First-principles data

r2SCAN+rVV10 gives Co(CO)3(NO) adsorbed on bare Co(0001) (coverage 1.19 per nm², intact) a minimum Co_ads–Co_surf bond length of 2.41 angstrom, a shortest C-Co bond length between adsorbate and surface of 1.87 angstrom, a shortest N-Co bond length between adsorbate and surface of 1.81 angstrom, a largest adsorption-induced change in Co-N bond length of 0.176 angstrom, a largest adsorption-induced change in Co-C bond length of 0.152 angstrom and a largest adsorption-induced change in C-O bond length of 0.056 angstrom.